Simulation summary

| Compound | Case | Functional | Remark | Thermodynamic transition level ε(+1/0) relative to the valence band maximum of amorphous InGaZnO4 [eV] |
|---|---|---|---|---|
| missing O atom near the interface of amorphous SiO2 with amorphous InGaZnO4, atomistic model 2 | layer: amorphous SiO2, distance from interface 1: 1.7 Å, bonded atoms: 2 Si | r²SCAN | one site in one model; a metastable level in HSE06; a nearby site is lower; a lower state of another sort isn't counted; includes a wider rearrangement of the stack; not converged with the cell's size; the same calculation in HSE06 missed its lab check | 1.09 |